Calculated properties

| formula | symmetry | system | functional | remark | result |
|---|---|---|---|---|---|
| the gas-phase reaction Sn(acac)2 + H2O → Sn(OH)(acac) + Hacac | - | acac: acetylacetonato | transition-state theory on ωB97M(2)//PBE0-D3(BJ) | not checked against measurements; the barrier from the reactants' complex may be much higher | base-10 logarithm of the per-molecule reaction rate in s⁻¹ at 200 °C and p(co-reactant) = 100 Pa -5.0; base-10 logarithm of the per-molecule reaction rate in s⁻¹ at 300 °C and p(co-reactant) = 100 Pa -3.7; base-10 logarithm of the per-molecule reaction rate in s⁻¹ at 400 °C and p(co-reactant) = 100 Pa -2.8 |
| addition of one HO2⁻ ligand to [Co(HO2)(H2O)5]⁺ in water to form neutral [Co(HO2)2(H2O)3] with loss of 2 H2O | - | ligand, in any protonation state: peroxide | r²SCAN-D4/SMD//B3LYP-D4 with 12 explicit outer waters | the same calculation in ωB97M-V/SMD missed its lab check; the method's mean absolute error on like measurements is 1.9 log units | log10 of the association constant at 25 °C 1.9 |
| *CH3CH2CH2C → *CH3CH2CHC + *H over Ru(0001) | - | - | rev-vdW-DF2 | this method missed its lab check | reaction barrier measured from the adsorbed reactant 0.32 eV |
| alpha-Al2O3 | - | Ir-for-Al substitution (Ir_Al), neutral | PBEsol | - | on-site force constant of Ir along the softest direction 43.0 eV/Å²; on-site force constant of Ir along the intermediate principal axis 46.5 eV/Å²; largest eigenvalue of the on-site force-constant matrix of Ir 46.5 eV/Å² |
| the reaction cyclo[CH(SiI3)CHCHCHCH]* → (Cp)* + SiI3* on Si-terminated tetragonal MoSi2(112) | - | - | RPBE//rev-vdW-DF2 | not checked against measurements; the surface itself rearranges | energy change of the surface reaction, each species adsorbed on its own -0.34 eV |
| α-cristobalite SiO2(101) surface with a single-silanol density of 4.9 nm⁻² | - | reaction O-H* + SiH3(NiPr2) → O-SiH3* + HNiPr2 (first ligand exchange), 1.63 nm² cell | HSE06-D3(BJ)//r²SCAN+rVV10 | not checked against measurements | ΔE_ads before reaction (negative if bound) -0.85 eV; net reaction energy including product desorption, from separated reactants to separated products -0.78 eV; energy of reaction from isolated reactants to adsorbed products, before any product desorbs -1.22 eV; energy of desorption of the gaseous product 0.44 eV |
| 180° domain wall of (010) orientation in HfO2 in its polar orthorhombic Pca2_1 structure | - | with the tetragonal pattern reversed and the polar layers in register, which is locally Pbca, strained across the polar axis by 0% along a and +3% along b | HSE06 on r²SCAN+rVV10 geometries | not checked against measurements | DW energy 5.9 mJ/m²; barrier for the whole domain wall to move one step, with oxygen crossing the cation plane 295.4 mJ/m² |
| clean Si(001)-(2×1) | - | reaction PH3(g) → PH2* + H* (dissociative adsorption) at neighbouring atoms of two dimers in one row (bare Ge and bare Ge), 2.36 nm² cell | rev-vdW-DF2//r²SCAN+rVV10 | not checked against measurements; the path was followed in a higher electronic state | reaction energy ΔE, separated reactants → product -1.02 eV |
| the reaction CCHCHCCCHO* + O* → CCHCHCCCO* + OH* on Ir(211) | - | - | RPBE//rev-vdW-DF2 | not checked against measurements | energy change of the surface reaction, each species adsorbed on its own -0.04 eV |
| breakup of surface-bound CCHCHCHC into adsorbed CHCHCHC and a C adatom on the (111) face of rhodium already carrying 4.0 nitrogen atoms per square nanometer | - | 1.01 nm² cell | r²SCAN+rVV10//rev-vdW-DF2 | the same calculation in rev-vdW-DF2 missed its lab check on clean surfaces' barriers; the slab's lower magnetic state isn't used | reaction barrier measured from the adsorbed reactant 1.71 eV; coverage-induced shift of the transition-state energy from its clean-surface value, both relative to the gas phase 0.80 eV |
| wurtzite AlN | P63mc | B on Al's site next to Ge on Al's site, in its lowest form at each charge | DD-r²SCAN | its two charges lie on unlike sites or axes; not checked against measurements | transition level ε(−1/+1) measured from the VBM 5.10 eV; rate of change with pressure of ET − EV for the (+1/-1) level 40 meV/GPa; pressure coefficient of EC − ε(+1/-1) 3 meV/GPa |
| N-for-O substitution in amorphous In-Ga oxide with 1 In to every 2 Ga | - | at an O site originally bonded to Ga at 1.79 Å, Ga at 1.83 Å | HSE06 | a learned potential made the glass; not checked against measurements, and a related check on crystals missed; one site in one model | transition level ε(−1/+1) measured from the VBM 2.13 eV |
| amorphous InGaZnO4 (cooled at 3 K/ps) | - | Zn atom (bonded to 4 O; 3.53 Å from the defect) at interstitial H (charge +1; as a hydroxyl; nearest metals In at 2.6 Å, Zn at 2.6 Å, In at 2.6 Å, Ga at 2.7 Å and Zn at 2.9 Å) | HSE06 on r²SCAN geometries | such values missed their lab check; a learned potential made the glass; includes a lasting rearrangement of the glass | C_Q(⁶⁷Zn) 13.8 MHz |
| tetragonal Ba1 Ge2 Rh2 | I4/mmm | r2SCAN structure | r²SCAN + spin-orbit coupling | - | G/A (ballistic) across (001) 0.267 ×10¹⁵ S/m²; G/A (ballistic) across (100) 0.204 ×10¹⁵ S/m²; G/A (ballistic) across (110) 0.208 ×10¹⁵ S/m²; G/A (ballistic) across (101) 0.230 ×10¹⁵ S/m²; G/A (ballistic) across (111) 0.219 ×10¹⁵ S/m² |
| 4H-SiC | - | complex formed by an O-for-C substitution and a B-for-Si substitution (O_C–B_Si), in its lowest form at each charge | r²SCAN | not checked against measurements | lowest diagonal component of the elastic dipole tensor in its principal axes, for charge state +1 and a Fermi level at the valence band edge (positive if it swells the crystal) -18.0 eV; intermediate principal value of the elastic dipole tensor (positive = expansive) for charge state +1, Fermi level at the VBM -12.5 eV; largest eigenvalue of the defect force-dipole tensor at charge +1, with the Fermi level at the valence band edge (positive when the defect expands the lattice) 3.2 eV |
| bare Mo(110) | - | surface Mo atom (bonded to 10 Mo, and to Cl and Si of the adsorbate; 0.1 Å above the adsorbate-free surface's top heavy atom) beside intact adsorbed SiH2Cl2, coverage 0.89 per nm² | r²SCAN on r²SCAN+rVV10 geometries | at best metastable, as a reacted form is lower | net Bader charge of the molybdenum atom in the ground state 0.22 e; Bader charge of Mo with the core hole (hole charge included) -0.23 e |